Computed values

According to GGA-PBEsol, InLaSi2 [P-3m1, #164] has a formation enthalpy of -0.43 eV per atom.

At the r²SCAN+D4 level, CaO2 [C2/c, #15] (under uniaxial strain of +2% in the [010] direction) shows a lowest q = 0 optical phonon frequency ν_opt (minus sign if imaginary) of 173.1 cm-1, a relative permittivity εr (electronic contribution, averaged over directions) of 3.205 and a n∞ (orientational average) of 1.790. In the lab, unstrained CaO2 (tetragonal, I4/mmm) shows a refractive index of 1.895 (at 589 nm).

According to SevenNet-0 (machine-learned potential), AgNiPdSn [I-4m2, #119] (remark: doubtful: it relaxed to a cell whose proportions differ from the given one's by over 8%; without LO-TO splitting) has a maximum zone-center phonon frequency (no LO-TO splitting) of 166 cm-1.

According to PET-OMat-S (machine-learned potential), CaLi2SSiTe3 [Cm, #8] has a G_Hill of 10.96 GPa, an aggregate Young's modulus Y (VRH) of 28.54 GPa, a Poisson's ratio (Hill) of 0.302, a polycrystalline longitudinal elastic wave velocity vl of 3.190 km/s, a vt (polycrystal) of 1.698 km/s and an elastic-constant Debye temperature TD of 188.0 K.

According to GGA-PBEsol, Ca2GaZn [Fm-3m, #225] (same cell size and shape as Ca2AuGa) has a lowest q = 0 optical phonon frequency ν_opt (minus sign if imaginary) of 80.39 cm-1, an e-ph coupling constant of 0.564 and a 300 K electron mean free path of 5.488 nm.

At the GGA-PBEsol level, Cu2Se5Sr2Ti [C2/m, #12] shows a lowest q = 0 optical phonon frequency ν_opt (minus sign if imaginary) of -71.82 cm-1.

According to HSE, AuIr2Zn4 [Cmmm, #65] has a computed bandgap of 0.00 eV.

At the GGA-PBEsol level, Pt3Si3Ti2Zr [P3m1, #156] shows an incompressibility of 174 GPa.

At the r²SCAN level, AgAuCu2Si4Sr2 [C222, #21] shows an electronic DOS in a window of about ±0.2 eV centered on the Fermi energy of 0.296 states/eV per atom.

According to MACE-MPA-0+D3(BJ) (machine-learned potential), gamma-GaSe (under uniaxial strain of +1.6% in the [1-100] direction) has an E_strain of 1.522 meV per atom and a uniaxial stress (tension positive) of 1.233 GPa.

According to r²SCAN, As2BaCdSr [Cmc2_1, #36] (remark: without LO-TO splitting) has a maximum zone-center phonon frequency (no LO-TO splitting) of 175 cm-1.

At the LDA level, ordered Zr0.5Ti0.5NiGe2 [P4mm, #99] (under an applied pressure of 15 GPa) shows a computed bandgap of 0.00 eV.

At the GGA-PBEsol level, BeHgS3Zn [Imm2, #44] (+0.75% (100) biaxial strain) shows a computed smallest valence-to-conduction band gap at the same k-point of 1.220 eV.

At the HSE12+SOC level, CN2Ta3Zr3 [P3m1, #156] shows a volume of 14.7 Å^3/atom.

According to PBEsol+D3, BiSeO [I4/mmm] has a C13 of 47.89 GPa, a C33 of 123.5 GPa, a C44 of 1.78 GPa and a Poisson's ratio (Hill) of 0.407.

According to r²SCAN+D3(BJ), Ba2CdH6 [Fm-3m, #225] has a lowest q = 0 optical phonon frequency ν_opt (minus sign if imaginary) of 96.60 cm-1, a relative permittivity εr (electronic contribution, averaged over directions) of 5.080, a n∞ (orientational average) of 2.254 and a double refraction (ne − no) of 0.000.

According to WC, CrMnNb2 [Fm-3m, #225] has a computed bandgap of 0.00 eV.

At the GGA-PBEsol level, Nb2MoRu4Rh [P4/mmm] shows a C33 of 397.9 GPa, a C44 of 151.1 GPa, a Poisson's ratio (Hill) of 0.314, a polycrystalline longitudinal elastic wave velocity vl of 6.270 km/s, a vt (polycrystal) of 3.267 km/s and an elastic-constant Debye temperature TD of 445.6 K.

At the B1WC level, SnSi3 [Pmmn] (-2.25% biaxial strain in the (010) plane, other dimensions held) shows a computed bandgap of 0.77 eV.

According to r²SCAN+SOC, ordered Ga0.25Al0.75As0.25Sb0.75 [P3m1, #156] (under uniaxial strain of +1.2% in the [0001] direction) has an E_strain of 1.444 meV per atom and a uniaxial stress (tension positive) of 1.382 GPa.

According to GGA-PBEsol, ordered NiS0.5Te0.5 [P-4m2, #115] (remark: doubtful: the cell is unstable against strain in DFT) has a C11 of 200.9 GPa, a C12 of 70.04 GPa, a C13 of 84.35 GPa, a C33 of 97.56 GPa and a C44 of -100.2 GPa.

At the HSE level, Cu2InGaS4 [I-4] (-1.5% uniaxial strain along [110]) shows a computed smallest valence-to-conduction band gap at the same k-point of 1.721 eV, an E_strain of 1.203 meV per atom and a uniaxial stress (tension positive) of -1.284 GPa.

At the LDA level, MoNiPtTa [Pmmm, #47] shows a formation enthalpy of -0.35 eV per atom.

According to GGA-PBEsol, CaCdN4Si2 [I-4, #82] has a hole effective mass (harmonic mean over directions) of 1.302 m0, a G_Hill of 73.21 GPa, an aggregate Young's modulus Y (VRH) of 190.6 GPa, a C11 of 310.5 GPa and a C12 of 93.50 GPa.